r²SCAN predicts that YMgGaS₄ [Imma] has a highest lattice vibrational frequency of 394 1/cm, a highest Γ-point LO phonon wavenumber of 394 1/cm, a first moment of the normalized phonon density of states of 211 1/cm, a Debye temperature from the mean phonon frequency of 405 K, a width of the widest forbidden frequency range between phonon bands of 0 1/cm and a zero-point vibrational energy of 39.3 meV atom⁻¹.